1. boron nitride (space group F-43m), carbon-oxygen pair (CN–ON), charge 0, Cs symmetry, atom: the defect's C, with 4 B as neighbours: PBEsol at r2SCAN's lattice single-atom (Einstein) wavenumber (stiffest axis, with all other atoms held) 1031 cm-1
2. additional ruthenium atom in the amorphous GeSe matrix, -1 charge state, Fermi level at the middle of the gap, averaged over supercells using the most stable site in each: r2SCAN (remark: not checked against measurements; a learned potential made the glass; charge or spin leaves the guest in some cells; an electronic state is unsure) solution energy (against bulk Ru) -0.41 eV, solution energy (against a free Ru atom) -6.68 eV
3. sinoite (disilicon dinitride oxide), vanadium-for-silicon substitution, spin magnetic moments of 1 and 2 μB in charge states 0 and -1, respectively: HSE06 (remark: such energies were too low in their lab check) vertical emission energy if radiative (electron capture at charge 0) 2.37 eV, vertical photoionization energy (electron release from charge -1) 4.25 eV, vertical emission energy if radiative (hole capture at charge -1) 2.34 eV, vertical photoionization energy (hole release from charge 0) 4.23 eV
4. hexagonal La2O3(0001), initially bare, with 3.3 O per nm² each replaced by 2 F, cell area 1.20 nm²: RPBE//r2SCAN+rVV10 (remark: a rebuilt layer, which a real surface needn't reach) shift of the vacuum level from the unmodified surface (against the potential deep in the slab) -0.29 eV
5. a single Co adatom on Cu(100) with Pd in a quarter of its top layer: PBEsol (remark: the same calculation in r2SCAN+rVV10 missed its lab check on metal adatoms; the added element's arrangement is assumed) adsorption energy from the free atom (negative if bound) -3.718 eV
6. SiH3Cl/IrSi(011) (b < a < c setting, Si-terminated) with 5.1 F/nm² preadsorbed, A = 1.57 nm²: rev-vdW-DF2 (remark: it may split as it lands) shortest bond from adsorbate H to surface Ir 1.90 Å, longest Si-H bond length within the adsorbate 1.57 Å, Si-Cl bond length within the adsorbate 2.05 Å
7. β-Si3N4(0001) surface with 6.0 NH2/nm² and 6.0 NH/nm², reaction N-H* + HfI4 → N-HfI3* + HI (first ligand exchange), surface supercell of 1.50 nm²: r2SCAN+rVV10 length of the new Hf-N bond in the product 2.04 Å
8. bare AlN(10-10), ordered monolayer of the phosphonic acid C6H7O3P (R-PO(OH)2 → RPO3H* + H*, R = phenyl, H* on a surface anion), 4.32 molecules per nm², 2 per cell: r2SCAN+rVV10 on rev-vdW-DF2 geometries (remark: this kind of calculation missed its lab check; such changes were mostly too negative; protons moved, so the layer isn't quite the equation's product; the molecules pull a cation off the surface, and may etch it) change in work function on coating (the step in the vacuum level, with no band bending) -0.23 eV
9. amorphous In-Ga-Zn oxide (In:Ga:Zn = 2:1:2), Zn atom (neighbours O at 1.92, 1.96, 2.04 and 2.04 Å; nearest metal Ga at 2.89 Å; 2.39 Å from the defect) at an O vacancy (charge +2; the missing O was bonded to 2 In, 1 Ga and 1 Zn; nearest metals Ga at 2.1 Å, Zn at 2.4 Å, In at 2.4 Å, In at 2.7 Å and Ga at 3.0 Å): HSE06 on r2SCAN geometries (remark: such values missed their lab check; a learned potential made the glass; includes a lasting rearrangement of the glass) quadrupole coupling C_Q of ⁶⁷Zn 25.9 MHz, field-gradient asymmetry η 0.65
10. zinc blende gallium phosphide (space group F-43m), antimony-for-gallium substitution (SbGa), most favourable atomic arrangement for each defect charge: HSE06 (remark: not checked against measurements) isotropic principal value of the elastic dipole (positive if it expands the crystal) (charge +2, Fermi level at the valence band top) 7.3 eV
11. amorphous indium gallium zinc oxide with an atomic ratio of In:Ga:Zn = 5:1:3, In atom (bonded to 5 O at 2.02 to 2.26 Å), melt-quench model no. 5, without defects: LAK on r2SCAN geometries (remark: such values missed their lab check, which had only other elements; a learned potential made the glass) quadrupole coupling C_Q of ¹¹⁵In -155 MHz
12. RuO4 adsorbate on a bare m-HfO2(001) slab, adsorbed as the whole molecule, 0.95 per square nanometre: ωB97M-V//r2SCAN+rVV10 (remark: not checked against measurements; the surface is metastable, as it has a lower form; a bond of the surface opens) adsorption energy (negative if bound) -4.13 eV
13. bare Ir(111), ordered monolayer of the carboxylic acid C12H22O2 (R-COOH → RCOO* + ½ H2, R = undec-10-enyl), 5.24 molecules per nm², 1 per cell: rev-vdW-DF2 (remark: this kind of calculation missed its lab check; such tilts were far too large) tilt of the tails from the surface normal 25 degrees
14. Ru (ruthenium) (space group P63/mmc), Ti-Cl complex (substitutional Ti and off-center substitutional Cl on two Ru sites), supercell of 96 sites, pair distance 3.71 Å, ideal sites 4.27 Å apart, 3 shared host neighbours, Cl with 3 neighbouring Ru: r2SCAN change in the relaxation volume on pairing 0.2 Å³, largest displacement of a host atom 0.08 Å, Bader charge of Ti 1.43 e, shortest Ti-Ru distance 2.65 Å, displacement of Ti off the lattice site 0.02 Å, Bader charge of Cl -0.46 e
15. wurtzite ZnO containing 8.33 at.% cadmium relative to total cations, (0001) film, 0% biaxial strain, one Zn44Cd4O48 SQS: r2SCAN+rVV10 (remark: not checked against measurements) lattice constant a 3.257 Å, lattice constant c 5.233 Å
16. SiO2/GaN (polar faces), O vacancy (charge 0; 1.7 Å into the amorphous SiO2 from the interface at the N face (000-1) of GaN; nearest its centre are Ga at 1.3 Å, Si at 1.4 Å and O at 2.4 Å) in a stack: PBEsol on HSE06 geometries (remark: atoms' shifts narrowly missed their lab check; one small model of the interface) initial-state O 1s binding-energy shift caused by the defect (one atom 2.6 Å from the defect's centre, the highest in value of 4 sorts there) 0.26 eV, initial-state O 1s binding-energy shift caused by the defect (one atom 2.7 Å from the defect's centre) -0.06 eV, initial-state N 1s binding-energy shift caused by the defect (one atom 2.8 Å from the defect's centre) -0.03 eV, initial-state N 1s binding-energy shift caused by the defect (one atom 3.1 Å from the defect's centre) -0.31 eV, initial-state Si 2p binding-energy shift caused by the defect (one atom 3.1 Å from the defect's centre) -0.09 eV, initial-state Ga 2p binding-energy shift caused by the defect (one atom 3.3 Å from the defect's centre) -0.12 eV
17. GaN(10-10), with one NH2 on each top Ga and one H on each top N, surface N atom (bonded to 2 H, and to O of the adsorbate; accepting an H bond from N, donating an H bond to N; 0.5 Å above the adsorbate-free surface's top heavy atom) beside reacted atomic O (turned into H2NO (with NH2 from the slab, on Ga)), coverage 1.01 per nm²: PBEsol ΔSCF on r2SCAN+rVV10 geometries (remark: its lab check passed, but had no case like this; other products may be lower) core-level N 1s binding energy (from the vacuum level of the adsorbate-free surface, calibrated to one measured line) 404.21 eV, core-level N 1s binding-energy shift (relative to the substrate's own line) 2.98 eV
18. reaction Pt(CH3)3(Cp)* → Pt(CH2)(CH3)2(Cp)* + H* on Pt(111): rev-vdW-DF2 (remark: this method puts whole depositions too far uphill; an adsorbate's ring lies on the surface, and has nearly left its metal) reaction energy (each species adsorbed separately) -1.63 eV
19. hydroxylated α-Al2O3(0001), with 15.3 bridging OH per nm², band of the antisymmetric Hf-O stretch of O bonded to two Al and Hf (mixed with the skeletal bend at Al bonded to six O; one mode per cell) at the reacting site before the step O-H* + (O)2HfCl2* → (O)3HfCl* + HCl (earlier: HfCl4 binds at O-H and loses Cl as HCl, then the grafted group loses Cl as HCl to another O-H), 1.4 nm² cell: PBEsol mean length of the stretching bonds 1.923 Å
20. thermal atomic layer deposition of NiSi on the Ni/Si-terminated NiSi(010) surface (axes b < a < c) using Ni(allyl)Cp followed by SiH2I2, doses: 10 Pa for 2 s then 100 Pa for 10 s, with 5 s purges: a mean-field microkinetic model on RPBE//rev-vdW-DF2 (worse than guessing on published processes) (remark: this model missed its lab check; growth from the precursor alone may be false; the precursor already loosens a ligand as it lands; the model has no sink for the precursor's carbon, so any that stays limits growth; some by-products' volatility is assumed; saturation is unsure, as dense layers rebuild the surface; no growth of NiSi, with solid C favoured; that may be false, as this functional puts deposition too far uphill) net Ni growth per cycle (100 °C) 0.013 atoms/nm², net Si growth per cycle (100 °C) 0.0066 atoms/nm²
21. Nb2N (space group P-31m), interstitial Os: optB86b-vdW on r2SCAN geometries (remark: not checked against measurements) solution energy (against bulk Os) 5.19 eV
22. a-InGaO (In:Ga = 1:1), H atom (neighbours Ga at 1.69 Å (which has 4 O), In at 2.03 Å (4 O); nearest O at 2.53 and 2.54 Å) at an O vacancy with one H 4.3 Å away (charge -1; as H on metal; the missing O was bonded to 1 In and 2 Ga; the metals nearest to the vacant site are Ga at 1.6 Å, Ga at 1.7 Å, In at 1.8 Å, Ga at 2.7 Å and Ga at 4.2 Å): HSE06 on r2SCAN geometries (remark: such values missed their lab check, which had only other elements; a learned potential made the glass; metals trap two of the electrons, and in HSE06 such forms are almost never as stable as charge +1) quadrupole coupling C_Q of ²H 0.076 MHz, field-gradient asymmetry η 0.07
23. zircon-type hafnium silicate, silicon-vacancy pair (SiHf–VHf), charge -4, C2 symmetry, local vibrational mode: the 2nd highest of 3 found about its light atoms, in a phonon gap: r2SCAN share of the mode's kinetic energy (on the defect's Si) 0.25, share of the mode's kinetic energy (on an O 1.59 Å from the defect's Si, the higher in share of 2 such) 0.10, share of the mode's kinetic energy (on an O 1.59 Å from the defect's Si, the lower in share of 2 such) 0.10, share of the mode's kinetic energy (on a nearby Si, the highest in share of 4 such) 0.09, share of the mode's kinetic energy (on a nearby Si, the 2nd highest in share of 4 such) 0.09, share of the mode's kinetic energy (on a nearby Si, the 3rd highest in share of 4 such) 0.06
24. rock salt AlN with Li on 12.5% of the cation sites and P on 12.5% of the cation sites, stress-free, one quasi-random Al36Li6P6N48 cell: r2SCAN+rVV10 volume per cation site 16.38 Å³